Simulation summary

Formula & Case & Method & Remark & Electronic energy change of the reaction, ΔE [eV] & Δ$_r$G at 200 °C, p$_i$ = 1 bar for every gas [eV] & Δ$_r$G at 300 °C, p$_i$ = 1 bar for every gas [eV] & Δ$_r$G at 400 °C, p$_i$ = 1 bar for every gas [eV] \\
\hline
the reaction RuCp2(g) + 20 O3(g) → Ru(s) + 10 CO2(g) + 5 H2(g) + 20 O2(g) & - & rev-vdW-DF2 & this method missed its lab check, putting depositions too far uphill & -66.89 & -76.56 & -78.49 & -80.38 \\
reaction MoO2I2(g) + 2 SiH4(g) → Mo(s) + 2 SiO(g) + 4 H2(g) + 2 I(g) & - & r2SCAN+rVV10//rev-vdW-DF2 & this method missed its lab check, putting depositions too far uphill & 6.10 & 3.15 & 2.57 & 1.99 \\
the reaction Ir(C2H4)2(acac)(g) + 47/2 H2O2(g) → Ir(s) + 9 CO2(g) + 31 H2O(g) & acac: acetylacetonate & optB88-vdW//rev-vdW-DF2 & this method missed its lab check, putting depositions too far uphill & -73.19 & -83.71 & -85.78 & -87.80 \\
reaction Rh(C2H4)2Cp(g) + 10 O2(g) → Rh(s) + 9 CO2(g) + 9/2 H2(g) + 2 H2O(g) & - & optB88-vdW//rev-vdW-DF2 & this method missed its lab check, putting depositions too far uphill & -41.21 & -44.01 & -44.49 & -44.99 \\